W2Ru5GaB2 in P4/mbm / DFT (r2SCAN) / enthalpy of formation -0.32 eV atom⁻¹
Au$_{10}$Zn$_2$Bi in Fmmm / DFT (r2SCAN) / enthalpy of formation -0.03 eV atom⁻¹
Mg2Sn5 in Pmmn / DFT (r2SCAN) / enthalpy of formation 0.04 eV atom⁻¹
SrBi$_2$SnS$_6$ in R3 / r2SCAN+rVV10 / enthalpy of formation -0.81 eV atom⁻¹
In$_3$Al$_{13}$S$_{21}$ in Cm / DFT (r2SCAN) / enthalpy of formation -1.16 eV atom⁻¹
AuBe5 in F-43m / DFT (r2SCAN) / enthalpy of formation -0.09 eV atom⁻¹
Li$_2$Fe$_2$SiO$_6$ in C222 / r2SCAN+U / enthalpy of formation -2.21 eV atom⁻¹
NiRh2Ir3 in C2/c / DFT (r2SCAN) / enthalpy of formation 0.01 eV atom⁻¹
Cs2Pb2Br5F in Amm2 / r2SCAN+rVV10 / enthalpy of formation -1.68 eV atom⁻¹
Sc$_3$Hf$_4$Zr in Pmm2 / DFT (r2SCAN) / enthalpy of formation 0.05 eV atom⁻¹
Y$_4$Ta$_2$Sn$_3$C$_3$ in C2/c / DFT (r2SCAN) / enthalpy of formation -0.66 eV atom⁻¹
IrBi4 in R-3m / r2SCAN+rVV10 / enthalpy of formation 0.03 eV atom⁻¹